| crystal | case | functional | remark | net Nb GPC at 100 °C [atoms/nm²] | net Si GPC at 100 °C [atoms/nm²] | net Nb GPC at 200 °C [atoms/nm²] | net Si GPC at 200 °C [atoms/nm²] | net Nb GPC at 300 °C [atoms/nm²] | net Si GPC at 300 °C [atoms/nm²] |
|---|---|---|---|---|---|---|---|---|---|
| thermal ALD of NbSi2 on Si-terminated NbSi2(10-12) from NbH3Cp2, then Si2H6 | doses: 10 Pa for 2 s then 100 Pa for 10 s, with 5 s purges | a mean-field microkinetic model on optB88-vdW//rev-vdW-DF2 (worse than guessing on published processes) | this model missed its lab check; the model has no sink for the precursor's carbon, so any that stays limits growth; saturation is unsure, as dense layers rebuild the surface; no growth of NbSi2, with solid SiC favoured; that may be false, as this functional puts deposition too far uphill | 0.00 | 0.00 | 0.00 | 0.00 | 0.00 | 0.00 |